Computed values

[AMSET (on r²SCAN's bands)] monoclinic Ge2MoO5 (space group P2_1/c): μe in the photodiode = 2.4 cm²/(V s), mobility μp of holes in the photodiode material = 2.6 cm²/(V s)
[AMSET (on r²SCAN's bands)] monoclinic CsNbCl6 (space group C2/c): μe in the photodiode = 0.6 cm²/(V s), mobility μp of holes in the photodiode material = 0.3 cm²/(V s)